Computed values

According to r2SCAN, MgGeTeO$_{6}$ (P4$_{2}$nm, tetragonal) has a net magnetic moment μ of 0.00 Bohr magnetons per atom.

According to r2SCAN, CdIn2SnP4 (I-4) has a net magnetic moment μ of 0.00 Bohr magnetons per atom.

According to PBEsol, Co$_{3}$Mn$_{3}$Ge$_{2}$Te$_{4}$ (P-6m2, hexagonal) (remark: the magnetic order is undecided) has a net magnetic moment μ of 0.15 Bohr magnetons per atom.

At the r²SCAN+rVV10 level, tritin tetraoxide (P2$_{1}$/c, monoclinic) shows a net magnetic moment μ of 0.00 Bohr magnetons per atom.

At the r²SCAN+D4 level, TaOBr$_{2}$ (C2/m, monoclinic) shows a net magnetic moment μ of 0.00 Bohr magnetons per atom.

According to r2SCAN, PaMgCSb (P4/nmm, tetragonal) has a net magnetic moment μ of 0.00 Bohr magnetons per atom.

According to r2SCAN, 2H delafossite copper(I) aluminate has a net magnetic moment μ of 0.00 Bohr magnetons per atom.

According to r²SCANh, PbTi$_{3}$O$_{7}$ (P2$_{1}$/m, monoclinic) has a net magnetic moment μ of 0.00 Bohr magnetons per atom.